DFT (r2SCAN) predicts that rock-salt ScSb in Fm-3m (at 1.5 GPa) has a DOS within ~0.2 eV of E_F of 0.146 states/eV per atom, an orientationally averaged unscreened plasma frequency of 2.742 eV and a ⟨ρλ⟩ (orientational average) of 46.83 10⁻¹⁶ Ω m². revPBE predicts that Al2CuNi in P4/mmm, no. 123 has a volume per atom of 13 Å³/atom.